tetragonal Al3P2As [P-4m2, #115] by r2SCAN -> theoretical E_g^dir 1.758 eV